Simulation summary

HSEsol gives AlMoCo₇Ta₃ [No. 156] a net moment of 1.15 μB per atom.
HSE06+D3(BJ) gives VSn2Pt2S10 [P-3m1] a net moment of 0.07 μB per atom.
rev-vdW-DF2 predicts that a freestanding sheet of H₂CoO₂ (magnetic moments in a 120° arrangement) has a net moment of 0.00 μB per atom.
DFT-PBEsol gives Au₄Cr [No. 87] (remark: doubtful) a net moment of 0.73 μB per atom.
HSE12s gives AgNiRhCo [No. 35] a net moment of 0.92 μB per atom.
DFT-PBEsol gives Al₆AgCo₅ [No. 65] a net moment of 0.16 μB per atom.
DFT (r2SCAN) gives CrRbI₃ [No. 12] a net moment of 0.80 μB per atom.
DFT-PBEsol predicts that VHf₂S₂Se₄ [No. 164] has a net moment of 0.12 μB per atom.